Calculated properties

LAK on r2SCAN geometries run on amorphous In-Ga-Zn-O (In:Ga:Zn = 1:3:6), O atom (of a hydroxyl; neighbours Zn at 1.97 Å (which has 4 O), Zn at 2.10 Å (3 O), Zn at 2.12 Å (4 O); H at 0.973 Å; 0.97 Å from the defect) at interstitial H (charge -1; as a hydroxyl; nearest metals Zn at 2.6 Å, Zn at 2.7 Å, Zn at 2.9 Å, Ga at 3.0 Å and In at 3.2 Å) (remark: such values missed their lab check; a learned potential made the glass; it may ionize in a larger cell; metals trap two of the electrons, and in HSE06 such forms are almost never as stable as charge +1) finished: ¹⁷O quadrupolar coupling constant C_Q = -7.04 MHz, η_Q = 0.45
HSE06 on r2SCAN geometries run on amorphous InGaO_x (In/Ga = 1/5), O atom (bonded to 1 In and 2 Ga; 2.17 Å from the defect) at an O vacancy holding two H (charge +2; as one H on metal and a hydroxyl; the missing O was bonded to 1 In and 2 Ga; nearest metals Ga at 1.8 Å, Ga at 1.9 Å, In at 2.5 Å, Ga at 3.2 Å and Ga at 3.6 Å) (remark: such values missed their lab check; a learned potential made the glass) finished: ¹⁷O quadrupolar coupling constant C_Q = 6.75 MHz
LAK on r2SCAN geometries run on amorphous In-Zn oxide (In:Zn = 5:1), O atom (bonded to 2 In and 1 Zn; 2.85 Å from the defect) at an O vacancy (charge +2; the missing O was bonded to 4 In; nearest metals In at 2.0 Å, In at 2.5 Å, In at 2.9 Å, In at 3.0 Å and Zn at 3.2 Å) (remark: such values missed their lab check; a learned potential made the glass; includes a lasting rearrangement of the glass) finished: ¹⁷O quadrupolar coupling constant C_Q = 4.54 MHz
LAK on r2SCAN geometries run on amorphous In-Ga-Zn-O (In:Ga:Zn = 5:1:3), O atom (bonded to 3 In at 2.03 to 2.26 Å), pristine structure from quench run 5 (remark: such values missed their lab check; a learned potential made the glass) finished: ¹⁷O quadrupolar coupling constant C_Q = 3.71 MHz
HSE06 on r2SCAN geometries run on amorphous In-Ga-Zn-O (In:Ga:Zn = 2:3:1), O atom (bonded to 2 In and 1 Ga; 3.04 Å from the defect) at an O vacancy (charge 0; the missing O was bonded to 2 In and 2 Ga; nearest metals In at 1.9 Å, Ga at 1.9 Å, Ga at 2.4 Å, In at 2.4 Å and In at 3.6 Å) (remark: such values missed their lab check; a learned potential made the glass) finished: ¹⁷O quadrupolar coupling constant C_Q = 6.16 MHz
LAK on r2SCAN geometries run on amorphous In-Ga oxide (In:Ga = 1:1), O atom (bonded to 3 Ga at 1.84 to 1.94 Å), defect-free, quenched sample 5 (remark: such values missed their lab check; a learned potential made the glass) finished: ¹⁷O quadrupolar coupling constant C_Q = 5.47 MHz
r2SCAN with semicore states run on amorphous In-Ga-Zn-O (In:Ga:Zn = 5:1:6), O atom (bonded to 1 In, 1 Ga and 1 Zn at 1.85 to 2.12 Å), pristine structure from quench run 5 (remark: such values missed their lab check; a learned potential made the glass; the sign means little, as η is near 1) finished: ¹⁷O quadrupolar coupling constant C_Q = 4.68 MHz
LAK on r2SCAN geometries run on amorphous InGaZnO4 quenched at 270 K/ps, O atom (bonded to 1 In, 1 Ga and 1 Zn; to 1 In, 1 Ga and 2 Zn without the defect; 3.72 Å from the defect) at interstitial H (charge +1; as a hydroxyl; nearest metals Zn at 2.3 Å, Zn at 2.5 Å, Ga at 2.7 Å, Ga at 3.0 Å and In at 3.0 Å) (remark: such values missed their lab check; a learned potential made the glass) finished: ¹⁷O quadrupolar coupling constant C_Q = 3.08 MHz
DFT-r2SCAN run on amorphous In2O3, O atom (bonded to 4 In; 3.14 Å from the defect) at interstitial H (charge +1; as a hydroxyl; nearest metals In at 2.6 Å, In at 2.7 Å, In at 2.8 Å, In at 2.9 Å and In at 2.9 Å) (remark: such values missed their lab check; a learned potential made the glass) finished: ¹⁷O quadrupolar coupling constant C_Q = 1.26 MHz, η_Q = 0.65
DFT-r2SCAN run on amorphous GaZnO_x (Ga/Zn = 1/2), O atom (bonded to 3 Ga; 3.63 Å from the defect) at an O vacancy holding two H (charge +2; as one H on metal and a hydroxyl; the missing O was bonded to 4 Zn; nearest metals Zn at 1.8 Å, Zn at 1.9 Å, Zn at 2.1 Å, Zn at 2.4 Å and Zn at 3.4 Å) (remark: such values missed their lab check; a learned potential made the glass) finished: ¹⁷O quadrupolar coupling constant C_Q = 5.88 MHz, η_Q = 0.22
DFT-r2SCAN run on amorphous InZnO_x (In/Zn = 1/3), O atom (bonded to 1 In and 3 Zn; 3.86 Å from the defect) at an O vacancy holding one H (charge +1; as H on metal; the missing O was bonded to 3 In and 1 Zn; nearest metals In at 2.0 Å, In at 2.3 Å, Zn at 2.6 Å, In at 2.7 Å and In at 3.6 Å) (remark: such values missed their lab check; a learned potential made the glass) finished: ¹⁷O quadrupolar coupling constant C_Q = 2.40 MHz, η_Q = 0.79
DFT-r2SCAN run on amorphous InZnO_x (In/Zn = 1/5), O atom (bonded to 1 In and 3 Zn; 3.01 Å from the defect) at interstitial H (charge +1; as a hydroxyl; nearest metals Zn at 2.2 Å, Zn at 2.4 Å, Zn at 2.6 Å, Zn at 2.7 Å and In at 2.8 Å) (remark: such values missed their lab check; a learned potential made the glass) finished: ¹⁷O quadrupolar coupling constant C_Q = -1.53 MHz, η_Q = 0.72
DFT-r2SCAN run on amorphous In-Ga-Zn-O (In:Ga:Zn = 3:1:1), O atom (bonded to 2 In and 1 Ga; to 3 In and 1 Ga without the defect; 2.47 Å from the defect) at an O vacancy holding two H (charge +2; as one H on metal and a hydroxyl; the missing O was bonded to 4 In; nearest metals In at 2.1 Å, In at 2.5 Å, In at 2.6 Å, In at 3.1 Å and In at 3.7 Å) (remark: such values missed their lab check; a learned potential made the glass) finished: ¹⁷O quadrupolar coupling constant C_Q = 4.99 MHz, η_Q = 0.36
r2SCAN with semicore states run on amorphous InGaO_x (In/Ga = 2/1), O atom (bonded to 3 In and 1 Ga at 1.99 to 2.21 Å), pristine structure from quench run 4 (remark: such values missed their lab check; a learned potential made the glass) finished: ¹⁷O quadrupolar coupling constant C_Q = 1.59 MHz
DFT-r2SCAN run on amorphous InGaO_x (In/Ga = 1/2), O atom (bonded to 3 In; 3.22 Å from the defect) at an O vacancy holding two H (charge +2; as one H on metal and a hydroxyl; the missing O was bonded to 2 Ga; nearest metals Ga at 1.8 Å, Ga at 2.0 Å, Ga at 2.7 Å, In at 3.3 Å and In at 3.5 Å) (remark: such values missed their lab check; a learned potential made the glass) finished: ¹⁷O quadrupolar coupling constant C_Q = 4.31 MHz, η_Q = 0.15
DFT-r2SCAN run on amorphous In-Ga-Zn oxide (In:Ga:Zn = 10:1:1), O atom (bonded to 4 In; 3.42 Å from the defect) at an O vacancy (charge +2; the missing O was bonded to 2 In and 1 Zn; nearest metals Zn at 2.2 Å, In at 2.3 Å, In at 2.9 Å, Ga at 3.0 Å and In at 3.6 Å) (remark: such values missed their lab check; a learned potential made the glass) finished: ¹⁷O quadrupolar coupling constant C_Q = -3.92 MHz, η_Q = 0.35
LAK on r2SCAN geometries run on amorphous GaZnO_x (Ga/Zn = 2/1), O atom (bonded to 2 Ga and 2 Zn at 1.88 to 2.26 Å), pristine structure from quench run 6 (remark: such values missed their lab check; a learned potential made the glass) finished: ¹⁷O quadrupolar coupling constant C_Q = 2.36 MHz
HSE06 on r2SCAN geometries run on amorphous In-Ga-Zn oxide (In:Ga:Zn = 2:1:2), O atom (bonded to 1 In and 3 Zn; 2.99 Å from the defect) at interstitial H (charge -1; as H on metal; nearest metals Zn at 1.6 Å, In at 1.9 Å, Ga at 3.4 Å, Zn at 3.5 Å and Zn at 3.5 Å) (remark: such values missed their lab check; a learned potential made the glass; usually not the lowest form at this charge; the sign means little, as η is near 1) finished: ¹⁷O quadrupolar coupling constant C_Q = 1.65 MHz
DFT-r2SCAN run on amorphous InZnO_x (In/Zn = 1/1), O atom (bonded to 2 In and 2 Zn; 3.39 Å from the defect) at an O vacancy with one H 3.6 Å away (charge -1; as H on metal; the missing O was bonded to 1 In and 3 Zn; the metals nearest to the vacant site are In at 2.0 Å, Zn at 2.1 Å, In at 2.4 Å, In at 2.6 Å and Zn at 3.1 Å) (remark: such values missed their lab check; a learned potential made the glass; it may ionize in a larger cell; metals trap two of the electrons, and in HSE06 such forms are almost never as stable as charge +1) finished: ¹⁷O quadrupolar coupling constant C_Q = -3.59 MHz, η_Q = 0.31
HSE06 on r2SCAN geometries run on glassy Ga2O3, O atom (bonded to 3 Ga; 3.21 Å from the defect) at an O vacancy (charge +2; the missing O was bonded to 3 Ga; nearest metals Ga at 1.6 Å, Ga at 2.1 Å, Ga at 2.2 Å, Ga at 3.1 Å and Ga at 3.3 Å) (remark: such values missed their lab check; a learned potential made the glass; includes a lasting rearrangement of the glass) finished: ¹⁷O quadrupolar coupling constant C_Q = 5.82 MHz
HSE06 on r2SCAN geometries run on amorphous InZnO_x (In/Zn = 2/1), O atom (bonded to 3 In and 1 Zn; to 2 In and 1 Zn without the defect; 3.84 Å from the defect) at an O vacancy (charge 0; the missing O was bonded to 4 In; nearest metals In at 1.7 Å, In at 2.4 Å, In at 2.5 Å, In at 2.8 Å and Zn at 3.7 Å) (remark: such values missed their lab check; a learned potential made the glass; includes a lasting rearrangement of the glass) finished: ¹⁷O quadrupolar coupling constant C_Q = -2.46 MHz
DFT-r2SCAN run on amorphous In-Ga-Zn-O (In:Ga:Zn = 1:4:1), O atom (bonded to 3 Ga; 2.77 Å from the defect) at an O vacancy holding one H (charge -1; as H on metal; the missing O was bonded to 3 Ga; nearest metals Ga at 1.6 Å, Ga at 1.7 Å, Ga at 2.1 Å, Ga at 3.4 Å and Ga at 3.5 Å) (remark: such values missed their lab check; a learned potential made the glass; metals trap two of the electrons, and in HSE06 such forms are almost never as stable as charge +1) finished: ¹⁷O quadrupolar coupling constant C_Q = 5.21 MHz, η_Q = 0.24
LAK on r2SCAN geometries run on amorphous In-Ga-Zn oxide (In:Ga:Zn = 1:2:1), O atom (bonded to 1 In and 2 Ga; 2.84 Å from the defect) at interstitial H (charge -1; as H on metal; nearest metals Ga at 1.6 Å, Zn at 2.2 Å, Zn at 2.6 Å, Ga at 3.1 Å and Ga at 3.2 Å) (remark: such values missed their lab check; a learned potential made the glass; usually not the lowest form at this charge; includes a lasting rearrangement of the glass) finished: ¹⁷O quadrupolar coupling constant C_Q = 4.60 MHz
DFT-r2SCAN run on amorphous In-Ga-Zn-O (In:Ga:Zn = 3:2:1), O atom (bonded to 4 In; 3.91 Å from the defect) at interstitial H (charge -1; as a hydroxyl; nearest metals Ga at 2.4 Å, In at 2.5 Å, In at 2.8 Å, In at 3.0 Å and In at 3.6 Å) (remark: such values missed their lab check; a learned potential made the glass; it may ionize in a larger cell; metals trap two of the electrons, and in HSE06 such forms are almost never as stable as charge +1) finished: ¹⁷O quadrupolar coupling constant C_Q = -1.48 MHz, η_Q = 0.76